Simulation summary

At the r2SCAN level, Al3 Au1 Ba2 Zn4 (space group P4̄m2, no. 115) shows a width of the hyperbolic region of 0.00 eV and a mean imaginary dielectric constant ε₂ due to interband transitions at wavelengths of 800 to 2500 nm of 34.
According to r2SCAN, Sr3CaRh (space group Ima2) has a width of the hyperbolic region of 0.00 eV and a mean imaginary dielectric constant ε₂ due to interband transitions at wavelengths of 800 to 2500 nm of 31.